Simulation summary

Cs₂MgSnTe₄ (space group I-42m, #121), rubidium substituting for cesium, 1 in every 8 substituted by DFT (PBEsol) -> substitution energy 0.11 eV
Zr₂PdAl₃ (space group R-3m, #166), tantalum substituting for zirconium, 1 in every 8 substituted by DFT (PBEsol) -> substitution energy 0.81 eV
Cr₃C₂ (space group Cmcm, #63), antimony substituting for chromium (site 1 of 2), 1 in every 18 substituted by r²SCAN+rVV10 -> substitution energy 6.22 eV
L12 AuCu₃ (space group Pm-3m, #221), silver substituting for copper, 1 in every 24 substituted by BEEF-vdW -> substitution energy 0.28 eV
NiCu₇Zn₄ (space group P-1, #2), platinum substituting for copper (next to 7 Cu, 2 Ni and 3 Zn), 1 in every 14 substituted by hybrid DFT (HSE06) (remark: doubtful: it includes the strain energy of another functional's geometry) -> substitution energy -0.84 eV
FeB (space group Cmcm, #63), nickel substituting for iron, 1 in every 12 substituted by AM05 (remark: doubtful: it includes the strain energy of another functional's geometry) -> substitution energy 0.40 eV
BSi₂P (space group I-42d, #122), tin substituting for phosphorus, 1 in every 16 substituted by hybrid DFT (HSE06) (remark: doubtful: it includes the strain energy of another functional's geometry) -> substitution energy 3.38 eV
ordered InP₀.₄As₀.₆ (space group F222, #22), selenium substituting for arsenic (site 2 of 2), 1 in every 9 substituted by DFT (r2SCAN) -> substitution energy 0.29 eV
Y₄Zn₃Al (space group Pmmm, #47), zirconium substituting for yttrium (next to 2 Al and 6 Zn), 1 in every 16 substituted by hybrid DFT (HSE06) -> substitution energy 0.53 eV
ordered GaSe₀.₂₅S₀.₇₅ (space group C2/m, #12), lead substituting for gallium (site 4 of 4), 1 in every 24 substituted by HSE06+D3(BJ) (remark: doubtful: it includes the strain energy of another functional's geometry) -> substitution energy 2.39 eV
CsCl-type VRu, antimony substituting for vanadium, 1 in every 16 substituted by DFT (r2SCAN) -> substitution energy -0.30 eV
Cu₂Al₃ (space group P-3m1, #164), zirconium substituting for copper, 1 in every 18 substituted by vdW-DF2 (remark: doubtful: it includes the strain energy of another functional's geometry) -> substitution energy 0.69 eV
Ga₂S₂Te (space group I4₁md, #109), iron substituting for gallium, 1 in every 16 substituted by hybrid DFT (HSE06) -> substitution energy 0.91 eV
rock-salt ZnO (space group Fm-3m), Na substituting for Zn, 1 in 27 by r²SCAN+rVV10 (remark: doubtful) -> substitution energy 0.78 eV
chalcopyrite AgAlTe₂, tin substituting for tellurium, 1 in every 16 substituted by hybrid DFT (HSE06) (remark: doubtful: it includes the strain energy of another functional's geometry) -> substitution energy 2.47 eV
CuAuO₂ (space group I4₁22, #98), tin substituting for gold, 1 in every 8 substituted by PET-MAD-S 1.6 (machine-learned potential) -> substitution energy -2.33 eV
LiSc₂RuO₆ (space group P2₁/c, #14), calcium substituting for scandium, 1 in every 8 substituted by DFT (PBEsol) (remark: not the ground state) -> substitution energy 2.42 eV
ordered NbAs₀.₂₅P₀.₇₅ (space group Pm, #6), selenium substituting for arsenic (site 2 of 2), 1 in every 4 substituted by MACE-MPA-0 (machine-learned potential) -> substitution energy 0.45 eV
ordered ZrW₀.₅Mo₁.₅ (space group R-3m, #166), titanium substituting for tungsten, 1 in every 4 substituted by DFT (LDA) (remark: doubtful: it includes the strain energy of another functional's geometry) -> substitution energy -0.05 eV
ordered GeSe₀.₂₅Te₀.₇₅ (space group Pm, #6), bromine substituting for selenium, 1 in every 4 substituted by SevenNet-l3i5 (machine-learned potential) -> substitution energy 0.06 eV
Pt₃Pd₇ (space group P-1, #2), copper substituting for palladium (site 1 of 4), 1 in every 21 substituted by hybrid DFT (HSE06) (remark: doubtful: it includes the strain energy of another functional's geometry) -> substitution energy -0.55 eV
CsKSiH₆ (space group F-43m, #216), indium substituting for silicon, 1 in every 8 substituted by DFT (PBEsol) -> substitution energy 3.13 eV
LaBiO₄ (space group P2₁/c, #14), fluorine substituting for oxygen (site 4 of 4), 1 in every 16 substituted by DFT (r2SCAN) -> substitution energy -1.59 eV
antiperovskite Sr₃SnO (space group Pm-3m, #221), germanium substituting for tin, 1 in every 7 substituted by PET-OMat-S (machine-learned potential) -> substitution energy 0.58 eV